DFT results

DFT-r2SCAN gives tetragonal ordered BeSn0.5Si0.5P2 (I-4) an average Be vibrational frequency ωav of 489 cm-1, an average Sn vibrational frequency ωav of 147 cm-1, an average Si vibrational frequency ωav of 356 cm-1 and an average P vibrational frequency ωav of 311 cm-1.
DFT-r2SCAN gives monoclinic AgRhF6 (P21/c) a phonon band center of 278 cm-1, an equivalent Debye temperature for the first phonon frequency moment of 533 K, a widest phononic band gap of 107 cm-1, a zero-point energy of 51.7 meV per atom and a constant-volume specific heat capacity at 298 K of 0.512 J/g·K.